{"formula": "TaNi5 (100) surface", "sg": "C2/m", "case": "no spin", "xc": "r2SCAN+rVV10", "electron work function [eV]": 4.76}
{"formula": "Co2B (dicobalt boride)", "sg": "I4/mcm", "case": "(001) slab", "xc": "r2SCAN", "electron work function [eV]": 5.15}